First-principles data

At the GGA-PBEsol level, a (11-20)-oriented surface of Ti<sub>4</sub>InGeC<sub>2</sub> (P-6m2) (7.7-Å-thick slab) shows a WF of 3.5 eV.
According to LDA, CeRuAsO (P4/nmm) (remark: doubtful: it includes the strain energy of another functional's geometry) has an enthalpy of formation of -2.0 eV per atom.
According to optB86b-vdW, the neutral B self-interstitial in Zr<sub>2</sub>MoB<sub>6</sub> (P6/mmm) (27-atom simulation cell, with respect to the elemental phases) (remark: doubtful: it includes the strain energy of another functional's geometry) has an E<sub>form</sub> of 4.0 eV.
According to PET-MAD-S 1.6+D3(BJ) (machine-learned potential), a neutral N vacancy (site 6 of 6) in YSc4InN6 (P3m1) (36-atom cell, from the pure elements) has an E<sub>form</sub> of 2.5 eV.
At the LDA level, a (100)-oriented surface of SrAu<sub>4</sub>ZnIn (I-4m2) (10.6-Å-thick slab) (remark: doubtful) shows a near-Fermi-level density of states (DOS, window half-width ≈ 0.2 eV) of 0.281 states/eV per atom.
At the GGA-PBEsol level, a substitutional Sc impurity at the Hf site (3-fold site) in Cr<sub>2</sub>Hf<sub>2</sub>C<sub>3</sub> (R3m) (Sc doping level: 12.5%) (remark: doubtful: the result may have an error that comes from the set-up or the analysis) shows a spin polarisation in the vicinity of the Fermi level of -24.66 % and a net spin magnetic moment per cell of 0.438 μB.
At the r²SCAN+rVV10 level, Ti<sub>2</sub>Ni<sub>12</sub>AlGa (I4/mmm) shows a volume of 11 Å3/atom.
At the r²SCAN+SOC level, Cu3AuIn8 (P422) (remark: doubtful: it includes the strain energy of another functional's geometry) shows an E<sub>mix</sub> (ref. AuIn<sub>2</sub> and CuIn<sub>2</sub>, both I4/mcm) of -5.854 meV/atom.
At the r²SCAN+SOC level, a neutral Sb vacancy (5-fold site) in La<sub>2</sub>Pd<sub>4</sub>AgSb<sub>3</sub> (P-4m2) (30-atom supercell) shows a near-Fermi-level density of states (DOS, window half-width ≈ 0.4 eV) of 0.444 states/eV per atom.
At the SOGGA11 level, Ga substituting for Co in Co4Pt5Ni4 (P-1) (1 in 8) shows a near-Fermi-level density of states (DOS, window half-width ≈ 0.4 eV) of 1.265 states/eV per atom, a spin polarisation in the vicinity of the Fermi level of -50.45 %, a net spin magnetic moment per cell of 19.92 μB and a maximum site-projected spin moment of 1.803 μB.
According to r²SCAN+rVV10, a (110)-oriented surface of WRhPt (I4mm) (9.7-Å-thick slab) has a WF of 5.0 eV.
At the SevenNet-l3i5 (machine-learned potential) level, LaSc<sub>2</sub>Ni (P4/mmm) shows a single-crystal elastic constant C11 of 86.85 GPa, a single-crystal elastic constant C12 of 33.50 GPa, a single-crystal elastic constant C13 of 36.56 GPa, a single-crystal elastic constant C33 of 82.49 GPa and a single-crystal elastic constant C44 of -47.61 GPa.
At the rev-vdW-DF2 level, a substitutional Mg impurity at the Ge site (site 2 of 3) in IrGe<sub>4</sub> (P3<sub>1</sub>21) (sublattice concentration 1/24) shows a near-Fermi-level density of states (DOS, window half-width ≈ 0.4 eV) of 0.287 states/eV per atom.
According to LDA, a substitutional Si impurity at the P site (site 7 of 7) in In<sub>4</sub>Ga<sub>3</sub>P<sub>7</sub> (R3m) (sublattice concentration 1/21) (remark: doubtful: it includes the strain energy of another functional's geometry) has a substitutional energy of 1.6 eV.
At the MACE-MPA-0 (machine-learned potential) level, a neutral Zn antisite on the Cr site in Cr<sub>4</sub>AgZnS<sub>8</sub> (I-4m2) (28-atom simulation cell, with respect to the elemental phases) shows an E<sub>form</sub> of 1.1 eV.
According to SevenNet-0 (machine-learned potential), the (100) surface of Ag4TeO5 (I4/m) (12.4 Å film) has an E<sub>surf</sub> of 0.6 J/m².